We ran DFT-r2SCAN on a neutral Ta-on-Al antisite in TaFe2Al (P4/mmm) (32-atom cell) (remark: doubtful: the moment doesn't fit the electron count, so bands are partly filled on this k-mesh) and found that its net spin magnetic moment per cell is 1.562 μB and its maximum site-projected spin moment is 0.226 μB.
We ran DFT (LDA) on a sheet of ZnBi2F12 (P-1) (2 layers) and found that its CBM depth below vacuum is 8.72 eV.
When intermetallic TaMo5(10-10) (P-3m1) (thickness t = 15.5 Å) is calculated with DFT-r2SCAN, the mean nearest-neighbour distance is 2.651 Å, the distance between the top and bottom atomic planes of the slab is 13.93 Å and the minimum distance between any two atoms is 2.497 Å.
When Ba4Pb2HfO8 (I4/mmm) is calculated with SevenNet-0 (machine-learned potential), the volume is 20.4 A^3/atom.